First-principles data

formula & space group & functional & remark & mixing energy relative to AlP and GaP in the F-43m structure [meV per atom] \\
\hline
ordered Al0.5Ga0.5P & P-4m2 & PBE0 & doubtful: it includes the strain energy of another functional's geometry & 2.516 \\
ordered Al0.75Ga0.25P & P-43m & PET-MAD-S 1.6 (machine-learned potential) & - & 0.633 \\
ordered Al0.25Ga0.75P & P-43m & DFT (PBEsol) & doubtful: it includes the strain energy of another functional's geometry & 2.881 \\